First-principles data

When a 2D form of CdSnSe2 (uniaxial strain εxx = +3%, x ∥ shortest lattice vector) is calculated with DFT-PBEsol, the hole mass (harmonic mean over directions) is 0.676 m_e, the energy relative to the unstrained cell is 3.506 meV/atom and the uniaxial stress, positive in tension is 0.711 N/m.
We ran PBE+D3(BJ) on WSnS4 (space group P-3m1) and found that its formation energy is -0.50 eV per atom.